trigonal Ti₃CN₂ [P-3m1, #164] was studied in SevenNet-0 (machine-learned potential), where its Voigt–Reuss–Hill shear modulus equals 154.4 GPa, its Hill Young's modulus E_H equals 394.1 GPa, its elastic stiffness constant C11 equals 488.2 GPa, its elastic stiffness constant C12 equals 179.5 GPa, its elastic stiffness constant C13 equals 211.9 GPa and its elastic stiffness constant C33 equals 456.0 GPa. Within DFT (PBEsol), cubic Li₂AuCd [Fm-3m, #225] is found to have a D(E) averaged from about 0.4 eV below to about 0.4 eV above E_F of 0.288 states/eV per atom. Within r2SCAN meta-GGA, a (001)-oriented surface of Ag (12.4 Å slab) is found to have a D(E) averaged from about 0.2 eV below to about 0.2 eV above E_F of 0.269 states/eV per atom. Within DFT (PBEsol), cubic Sr₂ZnTeO₆ [Fm-3m, #225] (remark: doubtful) is found to have a reciprocal of the direction-averaged inverse hole effective mass of 1.071 m₀. trigonal Zn₃SSe₂ [P3m1, #156] was studied in DFT (PBE), where its a equals 3.988 Å and its c-axis length equals 9.775 Å. Experiment gives SiO2 (amorphous) a mean surface energy of 0.27 J/m² (surface enthalpy). A (001)-oriented surface of alpha-cristobalite SiO₂ [P4₁2₁2, #92] (5.3 Å slab) was studied in SevenNet-l3i5 (machine-learned potential), where its γ_surf equals 1.9 J m-2. Pt2S2SeTe [P3m1] was studied in PBE+D3(BJ), where its D(E) averaged from about 0.2 eV below to about 0.2 eV above E_F equals 0.264 states/eV per atom. Tungsten incorporated on the hafnium sublattice (site 1 of 2) in rhombohedral ordered Hf₀.₈Zr₀.₂C [R-3m, #166] (25% W substitution) was studied in TPSS, where its D(E) averaged from about 0.4 eV below to about 0.4 eV above E_F equals 0.213 states/eV per atom. The neutral sulfur vacancy (next to 1 Hf and 2 Ti) in a sheet of ordered Hf₀.₅Zr₀.₂₅Ti₀.₂₅S₂ (supercell size: 36 atoms) was studied in DFT (PBE) (remark: doubtful: the moment doesn't fit the electron count, so bands are partly filled on this k-mesh), where its net μ_spin per cell equals 1.191 μB and its largest atomic spin magnetic moment equals 0.470 μB. A nanosheet of ordered CdIBr₀.₅Cl₀.₅ was studied in PBE0@PBE, where its electron affinity χ equals 3.2 eV. Within r2SCAN meta-GGA, the neutral titanium vacancy (next to 6 N) in monoclinic Ti₅CN₄ [C2/m, #12] (supercell size: 30 atoms) is found to have a mean outward NN displacement Δr around the defect of 0.092 Å and a maximum host-atom displacement of 0.126 Å. Within DFT-LDA, zirconium incorporated on the scandium sublattice in orthorhombic ScCuSTe [Pmm2, #25] (substituted fraction x = 1/8) (remark: doubtful) is found to have a net μ_spin per cell of 0.000 μB and a largest atomic spin magnetic moment of 0.000 μB. Within vdW-DF-cx, Hf3S5Se [Cm] is found to have a reciprocal of the direction-averaged inverse hole effective mass of 0.566 m₀. Within DFT-LDA, the (11-20) surface of Al2Cu [P-3m1] (7.1 Å film) (remark: doubtful) is found to have a D(E) averaged from about 0.2 eV below to about 0.2 eV above E_F of 0.499 states/eV per atom. A (11-20)-oriented surface of rhombohedral InAlSbBi [R3m, #160] (6.9 Å slab) was studied in DFT (PBE), where its average nearest-neighbor distance equals 2.760 Å, its geometric slab thickness excluding atomic radii equals 5.228 Å and its smallest interatomic separation equals 2.678 Å. A (100)-oriented surface of orthorhombic ordered Sn₀.₅Si₀.₅O₂ [Pmn2₁, #31] (7.4 Å slab) was studied in DFT (PBEsol), where its electron affinity χ equals 5.9 eV. A neutral Ge vacancy (site 1 of 2) in Ge5SiN8 [I-4] (28-atom cell, from the pure elements) was studied in r2SCAN meta-GGA, where its E_f equals 8.0 eV. Within DFT (PBE), triclinic ordered Na₀.₅Li₃.₅B₂O₅ [P1, #1] is found to have an average distance between Li and its 4 nearest neighbours of 2.041 Å. Within DFT (PBEsol), tetragonal PbTiO₃ [I4/mcm, #140] is found to have a highest Gamma-point phonon wavenumber of the calculated cell of 788.6 1/cm. Within DFT (PBEsol), the (110) surface of thortveitite (Sc2Si2O7) [C2/m] (10.1 Å film) is found to have an ionization energy of 7.2 eV. FeAl2F9 [P-3m1] was studied in DFT (PBE), where its magnetization M equals 0.4 Bohr magnetons per atom. Within HSE06 hybrid DFT, a nanosheet of AlB₂N₃ is found to have a theoretical VBM–CBM gap of 4.8 eV. The neutral lead vacancy in cubic Laves phase Au₂Pb (24-site supercell, μ_Pb at the Pb-rich limit) was studied in DFT (PBE) (remark: doubtful: it includes the strain energy of another functional's geometry), where its E_f equals 0.6 eV. Within r2SCAN meta-GGA, neutral germanium on the tin site in orthorhombic ordered Sn₀.₂₅Ge₀.₁₂₅Si₀.₆₂₅ [Cmm2, #35] (supercell size: 32 atoms) is found to have a mean outward NN displacement Δr around the defect of -0.134 Å and a maximum host-atom displacement of 0.137 Å.